Simulation summary

At the PET-OMat-S (machine-learned potential) level, Ti7W5 in Cmmm shows an E_form of 0.01 eV per atom. At the MACE-MPA-0 (machine-learned potential) level, A15 Mo3Pt (-1% biaxial strain in the (001) plane) shows an energy difference ΔE with respect to the unstrained lattice of 4.780 meV per atom and an average in-plane stress (tensile positive) of -4.951 GPa. At the HSE06 level, In4NAsSb2 in P3m1 shows a calculated E_g of 0.00 eV. At the rigid-ion Morse (force field) level, ordered Sn0.25Si0.75O2 in C2 shows a frequency of the lowest Γ-point optical mode (negative values denote imaginary frequencies) of 87.38 cm⁻¹. According to GGA-PBEsol, YZnGa in Imm2 has an E_form of -0.60 eV per atom. According to GGA-PBEsol, Na2SrCdSb2 in P-4m2 has a frequency of the lowest Γ-point optical mode (negative values denote imaginary frequencies) of 40.14 cm⁻¹. According to GGA-PBEsol, Hf8NiPd in P4/mmm (+2% uniaxial strain along [110]) has an atomic volume of 19.6 Å³/atom. According to PET-MAD-S 1.6 (machine-learned potential), SnBiTe3 in P2_1/m has a bulk modulus of 26 GPa. According to PBEsol+DMFT, CdMoIr2 in P4/mmm has a largest local d moment surviving at long times in the paramagnet of 0.079 Bohr magnetons, a largest unscreened (instantaneous) d-shell local moment of 1.753 Bohr magnetons and an effective mass enhancement of 1.042. At the PET-OMat-S (machine-learned potential) level, Cr2Au5Si in Pbam (remark: not the ground state) shows a frequency of the lowest Γ-point optical mode (negative values denote imaginary frequencies) of 28.56 cm⁻¹. At the r²SCAN level, Pt5Pd in P4/mmm shows an E_form of -0.01 eV per atom. According to MACE-MPA-0 (machine-learned potential), Ag8Bi2Sb in C2/m has an E_form of 0.12 eV per atom. According to r2SCAN+D3(BJ), W2MoSe6 in P-6m2 (at 2 GPa) has a unit-cell edge length a of 3.278 Å, a unit-cell parameter c of 19.61 Å, a density of 8.532 g/cm^3, an average nearest-neighbor distance of 2.521 Å, a shortest Mo–X distance (X in the first shell) of 2.517 Å and a d_max from Mo to its first coordination shell of 2.517 Å. According to rev-vdW-DF2, MgSnSi2O6 in R-3 (R3 order with 75% unlike pairs) has a direction-averaged hole mass m_h (harmonic mean) of 0.844 m_e and a total energy minus that of the R3 configuration in which 100% of pairs are unlike of 14.12 meV per atom. According to SCAN+rVV10, NbRu2Cu in P4/mmm has an E_form of -0.12 eV per atom. According to r2SCAN-L, TiMoReTe6 in P3m1 (remark: doubtful: it includes the strain energy of another functional's geometry) has an E_form of -0.28 eV per atom. At the BEEF-vdW level, ordered NiAl0.5In0.5 in Pmma (+3.6% shear strain between [010] and [100]) shows an average DOS within approximately ±0.4 eV of the Fermi level of 0.472 states/eV per atom. At the r²SCAN level, Y3Pd2Al7 in R-3m shows an average DOS within approximately ±0.4 eV of the Fermi level of 0.447 states/eV per atom. At the optB88-vdW level, RuNiCu in Imm2 (+2.4% uniaxial strain along [010]) shows an average DOS within approximately ±0.2 eV of the Fermi level of 1.622 states/eV per atom, an average v_F of 1.978 10⁵ m/s, an energy difference ΔE with respect to the unstrained lattice of 2.567 meV per atom and a uniaxial stress (+ tensile, − compressive) of 2.426 GPa. At the DD-RSH-CAM level, NaNbWO6 in P-42_1m (+1% biaxial strain in the (001) plane) shows a calculated lowest direct bandgap of 4.968 eV. At the HSE06 level, C3H12AlN in R3m shows a calculated E_g of 6.71 eV. According to GGA-PBEsol, Pd4In3Sn2Sb in P3m1 has an E_form of -0.43 eV per atom. At the GGA-PBEsol level, Mg3ZnSe3Te in Pmm2 (on the lattice of Cd3ZnSe3Te) shows a G_VRH of 17.27 GPa, an isotropic Young's modulus in the Voigt–Reuss–Hill (VRH) scheme of 45.07 GPa, a ν_H of 0.305, a longitudinal sound velocity v_l (polycrystalline) of 4.072 km/s and a polycrystalline shear wave velocity of 2.157 km/s. According to r²SCAN, Zn3GeS4 in Pmm2 has an E_form of -0.67 eV per atom.